Computed values

DFT-PBEsol predicts that triclinic CsYIn₂I₄Br₂ (space group P1, no. 1) (+2% uniaxial strain parallel to [001]) has a volume of 44.6 Å³ per atom.
DFT-PBEsol gives rhombohedral K₃Ag₃Sb₂ (space group R3̄m, no. 166) a formation energy of -0.31 eV per atom.
DFT-r2SCAN predicts that Na3MnH6 (space group R-3) (-3.6% biaxial strain in the (11-20) plane, other dimensions held) has a lowest optical phonon at the zone centre (negative if imaginary) of 82.97 cm⁻¹.
DFT-PBEsol gives tetragonal BaZrIr (space group P4/nmm, no. 129) (remark: without LO-TO splitting) a highest zone-center phonon frequency of 211 cm⁻¹.
DFT-PBEsol predicts that cubic Ba₂MnTeO₆ (space group Fm3̄m, no. 225) (under biaxial strain of +1.5% in the (001) plane, other dimensions fixed) (remark: not the ground state) has a net magnetic moment of 0.50 μB per atom.
DFT-HSE06 gives tetragonal ZrTaW₂Ge₂ (space group P4mm, no. 99) a calculated band gap of 0.00 eV.
DFT-r2SCAN predicts that beta-CuCNS (space group P6₃mc, no. 186) (under biaxial strain of +1% in the (101̄0) plane, other dimensions fixed) has a lowest optical phonon at the zone centre (negative if imaginary) of 32.09 cm⁻¹, a mean electronic relative permittivity of 4.521 and a long-wavelength refractive index (mean over directions) of 2.126.
DFT-HSE06 predicts that tetragonal ZrCo₂As₂ (space group I4/mmm, no. 139) (keeping the ZrCo₂P₂ lattice) has a lowest optical phonon at the zone centre (negative if imaginary) of 161.2 cm⁻¹.